{"compound": "orthorhombic perovskite GaYO3", "system": "antisite Y on the Ga sublattice (Y_Ga)", "method": "r2SCAN with HSE06 band edges", "unpaired electrons (charge +1)": 1, "unpaired electrons (charge 0)": 0.00}
{"compound": "Ba3In2(PO4)4", "space_group": "P21/c", "system": "(100) surface, ending in O (out of PO) over O, P (out of PO) and O, from the bulk band edges", "method": "DFT (r2SCAN)", "ionization energy [eV]": 9.0}
{"compound": "trigonal Ga2Co3Mn", "space_group": "P-3m1", "system": "(0001) slab, terminated by half a plane of Ga over Co and Ga", "method": "DFT (r2SCAN)", "surface energy [J/m²]": 2.0}
{"compound": "rutile SnO2", "system": "N interstitial (N_i)", "method": "DD-RSH-CAM", "remark": "further charges may be stable", "transition level above valence band (+3/+2) [eV]": 1.89, "transition level below conduction band (+3/+2) [eV]": 2.25, "transition level above valence band (+2/+1) [eV]": 2.55, "transition level below conduction band (+2/+1) [eV]": 1.60, "transition level above valence band (+1/0) [eV]": 3.04, "transition level below conduction band (+1/0) [eV]": 1.10}
{"compound": "trigonal NiMg2I6", "space_group": "P-31m", "method": "r2SCAN+U+rVV10", "exfoliation energy [meV/Å²]": 12.5, "exfoliation energy [meV/atom]": 60, "layer ionisation energy [eV]": 6.53}
{"compound": "tetragonal Ni2TbB2C", "space_group": "I4/mmm", "system": "(101) slab, terminated by Ni over B", "method": "DFT (r2SCAN)", "work function [eV]": 4.9}
{"compound": "Ruddlesden-Popper Ba2ZrO4", "space_group": "I4/mmm", "system": "neutral Zr vacancy, Zr-rich", "method": "DFT (r2SCAN)", "unrelaxed formation energy [eV]": 17.57, "change of net moment [μB]": 2}
{"compound": "L12 Pt3Ti", "space_group": "Pm-3m", "system": "Mn at infinite dilution", "method": "DFT (r2SCAN)", "remark": "it replaces Ti; with a chemical potential of -3.2 eV for the replaced atom", "heat of solution from its element [eV]": -2.47}